First-principles data

compound; symmetry; case; functional; calculated widest gap near the Fermi level [eV]; calculated gap between filled and empty levels [eV]
triclinic NbSe₂IBr; P1̄; Te(I), 1-in-6 replacement; GW (G0W0@r2SCAN); 0.825; 0.760